When Nb2O8TiV in No. 71 is calculated with AM05 (remark: doubtful: it includes the strain energy of another functional's geometry), the enthalpy of mixing ΔH_mix from the Cmm2 end members VNbO4 and TiNbO4 is -4.305 meV atom⁻¹.